Calculated properties

AgGaGeO4 [I-4, #82] / mTASK / mean electron mass 0.37 electron masses
Sr5MgS6 [C2/m, #12] / r2SCAN (remark: doubtful) / mean electron mass 0.44 electron masses
ordered AlAs0.5Sb0.5 [I-42d, #122] / PBEsol (remark: doubtful) / mean electron mass 0.32 electron masses
K5LiO2Po [P4/mmm, #123] / LMBJ / mean electron mass 0.49 electron masses
CsInCdBr6 [P312] / PBEsol / mean electron mass 0.55 electron masses
TaIrSi [F-43m, #216] / WC / mean electron mass 0.25 electron masses
Sr2Ge (distrontium germanide) [Fm-3m, #225] / LDA (remark: doubtful: the gap is so narrow that the bands may be inverted) / mean electron mass 0.57 electron masses
InGa3Al2P6 [P3m1, #156] / LDA / mean electron mass 0.18 electron masses
Ba6Se3TeS2 [C2/m, #12] / MS2 (remark: doubtful) / mean electron mass 0.43 electron masses
Rb2PdTeSe [Imm2, #44] / r2SCAN+D3(BJ)-ATM / mean electron mass 0.54 electron masses
MgCdZnTe3 [Cm] / r2SCAN+D3(BJ) / mean electron mass 0.14 electron masses
LaAuMgSb2 [P3m1] / HSE06 (remark: doubtful: the gap is so narrow that the bands may be inverted) / mean electron mass 0.47 electron masses